First-principles data

When orthorhombic ordered AlP$_{0.25}$Sb$_{0.5}$As$_{0.25}$ (Pmm2, No. 25) is calculated with DFT-PBEsol, the ρ$_{calc}$ is 3.757 g/cm³, the ⟨d$_{NN}$⟩ is 2.488 angstrom, the a-axis length is 4.148 angstrom, the cell length b is 8.296 angstrom, the lattice parameter c is 5.874 angstrom and the mean nearest-neighbour (NN) distance of arsenic for a coordination number of 4 is 2.501 angstrom.
When an iodine atom occupying a sulfur lattice site (I$_{\mathrm{S}}$) in orthorhombic AlPS$_{4}$ (I222, No. 23) (6.25% I doping) is calculated with hybrid DFT (HSE06) (remark: doubtful: the run may have ended in a false, metastable or unconverged electronic or spin state), the calculated width of the largest electronic gap close to E$_{F}$ is 1.681 eV, the calculated HOMO-LUMO energy gap ΔE$_{HL}$ is 0.000 eV, the net spin magnetic moment per cell is 0.000 μB and the maximum site-projected spin moment is 0.000 μB.
When the trigonal CrRe$_{2}$ (0001) surface (P$\bar{3}$m1, No. 164) (13.1 Å thick) is calculated with DFT-PBEsol (remark: doubtful), the workfunction is 5.1 eV.
We ran r2SCAN+rVV10 on the (010) surface of FeCoB2 (Amm2) (5.7 Å film) (remark: doubtful: it includes the strain energy of another functional's geometry) and found that its surface energy is 3.4 J/m^2.